DFT results

* monoclinic HfO2 (P21/c), interstitial F next to interstitial H, charge +1, spin 1/2, about C1 symmetry, nucleus: Hf with 7 O at 2.05 to 2.24 Å, 3.06 Å from the atom with the most spin: DD-PBE0 on HSE06 geometries (remark: the isotropic part lacks core polarization) A_iso(¹⁷⁷Hf) -6.13 MHz, b(¹⁷⁷Hf) in A∥ = a + 2b -0.18 MHz